DD-r2SCAN predicts that the F-vacancy pair (F_O–V_O) in hexagonal La2O3 (ground-state structure at each charge state q) (remark: the supercell may bias an open shell's anisotropy; not checked against measurements) has a lowest principal value of the elastic dipole (positive if it expands the crystal) (charge -1, Fermi level at the valence band top) of 2.5 eV, a middle principal value of the elastic dipole (positive if it expands the crystal) (charge -1, Fermi level at the valence band top) of 6.1 eV and a highest principal value of the elastic dipole (positive if it expands the crystal) (charge -1, Fermi level at the valence band top) of 8.8 eV.
DD-r2SCAN gives the Zr-Zr pair (Zr_Y–Zr_Y) in C-type Y2O3 (ground-state structure at each charge state q) (remark: the pair may not be bound; not checked against measurements) a lowest principal value of the elastic dipole (positive if it expands the crystal) (charge +2, Fermi level at the valence band top) of -15.2 eV, a middle principal value of the elastic dipole (positive if it expands the crystal) (charge +2, Fermi level at the valence band top) of -13.5 eV and a highest principal value of the elastic dipole (positive if it expands the crystal) (charge +2, Fermi level at the valence band top) of -12.0 eV.
r²SCAN predicts that Ca on Ga's site next to Zn on Ga's site in beta-Ga2O3 in C2/m (in its lowest form at each charge) (remark: the pair may not be bound; not checked against measurements) has a lowest principal value of the elastic dipole (positive if it expands the crystal) (charge -2, Fermi level at the valence band top) of 16.6 eV, a middle principal value of the elastic dipole (positive if it expands the crystal) (charge -2, Fermi level at the valence band top) of 17.9 eV and a highest principal value of the elastic dipole (positive if it expands the crystal) (charge -2, Fermi level at the valence band top) of 20.5 eV.
r²SCAN predicts that the Al-O pair (Al_Si–O_C) in 4H-SiC in P63mc (ground-state structure at each charge state q) (remark: not checked against measurements) has a lowest principal value of the elastic dipole (positive if it expands the crystal) (charge 0) of 1.2 eV, a middle principal value of the elastic dipole (positive if it expands the crystal) (charge 0) of 2.1 eV and a highest principal value of the elastic dipole (positive if it expands the crystal) (charge 0) of 15.2 eV.
r²SCAN gives Ge on Al's site next to Ti on Al's site in wurtzite AlN in P63mc (in its lowest form at each charge) (remark: not checked against measurements) a lowest principal value of the elastic dipole (positive if it expands the crystal) (charge +1, Fermi level at the valence band top) of 4.1 eV, a middle principal value of the elastic dipole (positive if it expands the crystal) (charge +1, Fermi level at the valence band top) of 5.9 eV and a highest principal value of the elastic dipole (positive if it expands the crystal) (charge +1, Fermi level at the valence band top) of 10.6 eV.
r²SCAN gives the Pt interstitial (Pt_i) in theta-Al2O3 (in the lowest-lying minimum on its diffusion path) (remark: not checked against measurements) a lowest principal value of the elastic dipole (positive if it expands the crystal) (charge 0) of 17.0 eV, a middle principal value of the elastic dipole (positive if it expands the crystal) (charge 0) of 25.9 eV and a highest principal value of the elastic dipole (positive if it expands the crystal) (charge 0) of 32.3 eV.
r²SCAN gives the S-H pair (S_N–H_i) in GaN (ground-state structure at each charge state q) (remark: not checked against measurements) a lowest principal value of the elastic dipole (positive if it expands the crystal) (charge 0) of 18.9 eV, a middle principal value of the elastic dipole (positive if it expands the crystal) (charge 0) of 19.3 eV and a highest principal value of the elastic dipole (positive if it expands the crystal) (charge 0) of 21.8 eV.
HSE06 predicts that S on O's site next to interstitial F in monoclinic HfO2 in P21/c (in its lowest form at each charge) (remark: not checked against measurements) has a lowest principal value of the elastic dipole (positive if it expands the crystal) (charge -1, Fermi level at the valence band top) of 4.3 eV, a middle principal value of the elastic dipole (positive if it expands the crystal) (charge -1, Fermi level at the valence band top) of 12.8 eV and a highest principal value of the elastic dipole (positive if it expands the crystal) (charge -1, Fermi level at the valence band top) of 21.9 eV.